Computed values

We ran r²SCAN+U on Cr2Mo3O12 [C2/c] and found that its density is 3.42 g/cm³ and its energy above competing phases is -21 meV/atom.